| crystal | system | theory | remark | decadic logarithm of the rate coefficient in s⁻¹ for reaction out of the adsorbed state at 250 °C |
|---|---|---|---|---|
| amorphous MoO3 with an OH density of 4.1 nm⁻², as a model of native Mo oxide | reaction Ru(tmm)(CO)3 → Ru(tmm)(CO)2* + CO (Ru(tmm)(CO)3 = tricarbonyl(trimethylenemethane)ruthenium), 1.46 nm² supercell, gas pressure 10 Pa | transition-state theory on HSE06-D3(BJ)//r2SCAN+rVV10 | r2SCAN+rVV10 missed its lab check on sticking probabilities; an approximate top, which may be no true saddle; its electronic state is in doubt; one patch of a glass that a learned potential made | -2.9 |
| bare W(110) | reaction SiH2(NEt2)2 → SiH2(NEt2)* + NEt2* (SiH2(NEt2)2 = bis(diethylamino)silane) at a full inhibitor layer of butanethiol (bound by BuSH → C4H9S* + ½ H2; 6.1 per nm²), less one molecule per cell,, 1.48 nm² cell, gas at 10 Pa | transition-state theory on optB88-vdW//r2SCAN+rVV10 | not checked against measurements; from a constrained structure, not a true saddle; the inhibitors move aside, over an unknown barrier; the reference layer relaxed to a lower form; the top may be a constrained point on the way into the layer; with estimated vibrations | -22.1 |
| disordered RuO2 layer on Ru(0001), with 3.8 OH per nm² (a model of ruthenium's native oxide) | reaction O-H* + Ru(EtCp)2 → O-Ru(EtCp)* + EtCpH (Ru(EtCp)2 = bis(ethylcyclopentadienyl)ruthenium) at a full inhibitor layer of butanethiol (bound by BuSH + OH* → C4H9S* + H2O; 3.8 per nm²), less one molecule per cell,, 1.57 nm² cell, gas at 10 Pa | transition-state theory on rev-vdW-DF2//r2SCAN+rVV10 | not checked against measurements; a spectator ligand has slipped on or left its metal; an unconfirmed saddle; its electronic state is in doubt; one patch of a glass that a learned potential made; the reference layer relaxed to a lower form; with estimated vibrations | -21.7 |
| hydroxylated hexagonal La2O3(0001) (10.0 OH/nm²) | reaction O-H* + Ru(EtCp)2 → O-Ru(EtCp)* + EtCpH (Ru(EtCp)2 = bis(ethylcyclopentadienyl)ruthenium) at a full inhibitor layer of aniline (bound by aniline + OH* → C6H6N* + H2O; 3.3 per nm²), 1.20 nm² supercell, gas pressure 10 Pa | transition-state theory on rev-vdW-DF2//r2SCAN+rVV10 | not checked against measurements; from a constrained structure, not a true saddle; the slab has a lower form; the surface has many forms, and lower ones may exist; with estimated vibrations | -40.9 |
| Si0.5Ge0.5(100), with OH on each dimer's Si and H on its Ge, on alternate sides of the row | reaction Ge-H* + MoOCl4 → Ge-Cl* + MoHOCl3, 1.22 nm² cell, gas at 10 Pa | transition-state theory on optB88-vdW//r2SCAN+rVV10 | r2SCAN+rVV10 missed its lab check on sticking probabilities; an electron probably moves on adsorption; one random arrangement of the alloy; with estimated vibrations | 2.6 |
| clean (111) facet of Cu | reaction [C4H9S]* + Ru(EtCp)(NC4H4) → EtCp* + [C4H9S]Ru(NC4H4) (Ru(EtCp)(NC4H4) = (ethylcyclopentadienyl)(pyrrolyl)ruthenium) at a full inhibitor layer of butanethiol (bound by BuSH → C4H9S* + ½ H2; 6.1 per nm²), 1.48 nm² supercell, gas pressure 10 Pa | transition-state theory on optB88-vdW//r2SCAN+rVV10 | not checked against measurements; a structure isn't fully relaxed; a surface atom is drawn up, over an unknown barrier; an inhibitor lifts off the surface, over an unknown barrier; from a constrained structure, not a true saddle; with estimated vibrations | -24.8 |
| clean (0001) facet of Ru | reaction CCTBA → C12H9Co2O6* + H* (by C-H scission; CCTBA = dicobalt hexacarbonyl tert-butylacetylene) at a full inhibitor layer of aniline (bound by aniline → C6H6N* + ½ H2; 1.9 per nm²), 1.57 nm² supercell, gas pressure 10 Pa | transition-state theory on optB88-vdW//r2SCAN+rVV10 | not checked against measurements; from a constrained structure, not a true saddle; other bonds change too; the inhibitors move aside, over an unknown barrier; the top may be a constrained point on the way into the layer; with estimated vibrations | 7.0 |
| distorted cubic TaN(100), bare | reaction Si(nPr)(OMe)3 → C6H15O3Si* + H* (by C-H scission, with the H going to the surface's N; Si(nPr)(OMe)3 = trimethoxy(propyl)silane), 1.54 nm² supercell, gas pressure 10 Pa | transition-state theory on optB88-vdW//r2SCAN+rVV10 | r2SCAN+rVV10 missed its lab check on sticking probabilities; a structure isn't fully relaxed; its electronic state is in doubt; the ideal slab's distortion is peculiar to this cell; with estimated vibrations | -3.4 |
| amorphous SiO2 with 4.1 OH per nm² | reaction O-H* + Mo(MeCp)(CO)2(NO) → O-Mo(CO)2(NO)* + MeCpH (Mo(MeCp)(CO)2(NO) = dicarbonyl(methylcyclopentadienyl)(nitrosyl)molybdenum) at a full inhibitor layer of acetic acid (bound by AcOH + OH* → C2H3O2* + H2O; 3.4 per nm²), less one molecule per cell,, 1.45 nm² cell, gas at 10 Pa | transition-state theory on ωB97M-V//r2SCAN+rVV10 | not checked against measurements; a higher saddle may lie on the way; an unconfirmed saddle; one patch of a glass that a learned potential made; the slab has a lower form; with estimated vibrations | -6.0 |
| bare TiN(100) surface | reaction Ru(tmm)(CO)3 → Ru(tmm)(CO)2* + CO* (Ru(tmm)(CO)3 = tricarbonyl(trimethylenemethane)ruthenium) at a full inhibitor layer of methanesulfonic acid (bound by MeSO3H → CH3SO3* + ½ H2; 5.6 per nm²), 1.78 nm² supercell, gas pressure 10 Pa | transition-state theory on rev-vdW-DF2//r2SCAN+rVV10 | not checked against measurements; a surface atom is drawn up, over an unknown barrier; from a constrained structure, not a true saddle; its electronic state is in doubt; with estimated vibrations | -47.7 |
| unpassivated (111)-oriented CoSi2 with a terminal Si-Co-Si trilayer | reaction Hf(NMe2)4 → C8H23HfN4* + H* (by C-H scission; Hf(NMe2)4 = tetrakis(dimethylamido)hafnium) at a full inhibitor layer of aniline (bound by aniline → C6H6N* + H*; 3.6 per nm²), less one molecule per cell,, 1.10 nm² supercell, gas pressure 10 Pa | transition-state theory on optB88-vdW//r2SCAN+rVV10 | not checked against measurements; an unconfirmed saddle; with estimated vibrations | -3.6 |
| AlN(0001), with NH2 on three in four of the top Al atoms and NH3 on the rest, carrying the product of Mo(MeCp)(CO)2(NO) → Mo(MeCp)(CO)(NO)* + CO | reaction Mo(MeCp)(CO)(NO)* + H2 → MoH(CO)(NO)* + MeCpH, 1.00 nm² supercell, gas pressure 10 Pa | transition-state theory on rev-vdW-DF2//r2SCAN+rVV10 | not checked against measurements; the adsorbed and transition states count from slightly different forms of the surface; the polar slab has an unscreened field; the reference surface relaxed to a lower form | -3.4 |
| β-Si3N4(0001) with 6.0 OH and 6.0 NH per nm², carrying the product of O-H* + Mo(PhEt)2 → O-Mo(PhEt)(PhEt·H)* | reaction Mo(PhEt)(PhEt·H)* + H2 → Mo(PhEt·H)(H2)* + PhEt (with the co-reactant's H-H bond parted), 1.50 nm² cell, gas at 10 Pa | transition-state theory on HSE06-D3(BJ)//r2SCAN+rVV10 | not checked against measurements; a lower path may exist; from a constrained structure, not a true saddle; the products lie above the transition state; the reference surface relaxed to a lower form; the slab has a lower form; the surface rearranged as it relaxed; with estimated vibrations | 1.5 |
| a-HfO2 surface covered with fluorine at 6.7 atoms/nm² | reaction HfCl4 → HfCl4* (between the inhibitors) at a full inhibitor layer of aniline (bound by aniline → aniline*; 3.3 per nm²), less one molecule per cell,, 1.19 nm² supercell, gas pressure 10 Pa | transition-state theory on optB88-vdW//r2SCAN+rVV10 | not checked against measurements; a lower path may exist; from a constrained structure, not a true saddle; one patch of a glass that a learned potential made; the slab has a lower form; the top may be a constrained point on the way into the layer; with estimated vibrations | 8.1 |
| hydroxylated rutile SnO2(110), with 4.7 terminal OH and 4.7 bridging OH per nm² | reaction Ru(tmm)(CO)3 → Ru(tmm)(CO)2* + CO (Ru(tmm)(CO)3 = tricarbonyl(trimethylenemethane)ruthenium) at a full inhibitor layer of (dimethylamino)trimethylsilane (bound by SiMe3(NMe2) + H* → SiC3H9* + C2H7N; 2.3 per nm²), 1.29 nm² cell, gas at 10 Pa | transition-state theory on optB88-vdW//r2SCAN+rVV10 | not checked against measurements; from a constrained structure, not a true saddle; sensitive to the slab's thickness; with estimated vibrations | -26.9 |
| Cu2O(100) with 5.6 bridging OH per nm² (a model of copper's native oxide), carrying the product of O-H* + Ru(EtCp)(NC4H4) → O-Ru(EtCp)* + pyrrole | reaction Ru(EtCp)* + H2 → RuH(EtCp)* + H* (with that H on an atom that held the fragment), 1.43 nm² supercell, gas pressure 10 Pa | transition-state theory on HSE06-D3(BJ)//r2SCAN+rVV10 | not checked against measurements; a lower path may exist; the precursor's own reaction is doubtful; with estimated vibrations | 4.0 |
| amorphous Si2N2O with 1.7 NH2, 3.4 OH and 3.4 NH per nm² | reaction O-H* + Ru(PhEt)(Et-chd) → O-Ru(Et-chd)(PhEt·H)* (Ru(PhEt)(Et-chd) = (1-ethyl-1,4-cyclohexadiene)(ethylbenzene)ruthenium), 1.18 nm² cell, gas at 10 Pa | transition-state theory on rev-vdW-DF2//r2SCAN+rVV10 | this method missed its lab check on sticking probabilities; a higher saddle may lie on the way; a lower path may exist; an unconfirmed saddle; crowded by its periodic images; from a constrained structure, not a true saddle; its edge-sharing tetrahedra may be unusually reactive; one patch of a glass that a learned potential made; the slab has a lower form; with estimated vibrations | -2.3 |
| a-Al2O3 slab with 7.2 surface OH per nm² | reaction GeCl4 → GeCl3* + Cl* (with one of the surface's OH pulled off it and onto the Ge, so that the unit has no bond to the surface), 1.11 nm² supercell, gas pressure 10 Pa | transition-state theory on rev-vdW-DF2//r2SCAN+rVV10 | this method missed its lab check on sticking probabilities; a lower path may exist; includes a surface proton's move; one patch of a glass that a learned potential made; the saddle may be that of another motion; the slab has a lower form; with estimated vibrations | 5.1 |
| Si(100)-(2×1), with one H on each dimer atom, carrying the product of Ru(PhEt)(Et-chd) → Ru(PhEt)* + Et-chd | reaction RuH(PhEt)* + H2 → RuH2(PhEt·H)*, 1.18 nm² supercell, gas pressure 10 Pa | transition-state theory on ωB97M-V//r2SCAN+rVV10 | not checked against measurements; a lower path may exist; the precursor's own reaction is doubtful; with estimated vibrations | -2.7 |
| product state of O-H* + Ru(dmpd)2 → O-Ru(dmpd)* + Hdmpd on amorphous Ta2O5 with 4.7 OH per nm² | reaction Ru(dmpd)* + H2 → RuH(dmpd)* + H* (with that H on an atom that held the fragment), 1.27 nm² supercell, gas pressure 10 Pa | transition-state theory on rev-vdW-DF2//r2SCAN+rVV10 | not checked against measurements; a lower path may exist; an unconfirmed saddle; one patch of a glass that a learned potential made; the adsorbed and transition states count from slightly different forms of the surface; the precursor's own reaction is doubtful; the slab has a lower form; with estimated vibrations | 2.0 |
| amorphous TiO2 with 4.1 OH per nm² after the reaction O-H* + MoO2(acac)2 → O-MoO2(acac)* + Hacac | reaction MoO2(acac)* + H2 → (MoO2(acac)·H2)* (with its H-H bond parted), 1.46 nm² supercell, gas pressure 10 Pa | transition-state theory on rev-vdW-DF2//r2SCAN+rVV10 | not checked against measurements; one patch of a glass that a learned potential made; the precursor's own reaction is doubtful; with estimated vibrations | -6.1 |
| clean (110) facet of Mo | reaction Si(OH)(OtBu)3 → Si(OH)(OtBu)2* + OtBu* (Si(OH)(OtBu)3 = tris(tert-butoxy)(hydroxy)silane) at a full inhibitor layer of aniline (bound by aniline → C6H6N* + ½ H2; 2.6 per nm²), less one molecule per cell,, 1.54 nm² supercell, gas pressure 10 Pa | transition-state theory on rev-vdW-DF2//r2SCAN+rVV10 | not checked against measurements; with estimated vibrations | -12.2 |
| amorphous InGaZnO4 with 6.9 OH per nm² | reaction RuCp2 → Ru(C5H5)* + C5H5* (RuCp2 = bis(cyclopentadienyl)ruthenium), 1.16 nm² cell, gas at 10 Pa | transition-state theory on optB88-vdW//r2SCAN+rVV10 | r2SCAN+rVV10 missed its lab check on sticking probabilities; one patch of a glass that a learned potential made; other bonds change too; the saddle may be that of another motion; the slab has a lower form; with estimated vibrations | -10.3 |
| native oxide of Co metal (wurtzite CoO(0001) model, 5.7 bridging OH groups per nm²) | reaction Mo(NtBu)2(NMe2)2 → Mo(NtBu)2(NMe2)* + NMe2* (Mo(NtBu)2(NMe2)2 = bis(tert-butylimido)bis(dimethylamido)molybdenum), 1.40 nm² supercell, gas pressure 10 Pa | transition-state theory on HSE06-D3(BJ)//r2SCAN+rVV10 | r2SCAN+rVV10 missed its lab check on sticking probabilities; a lower path may exist; with estimated vibrations | 3.6 |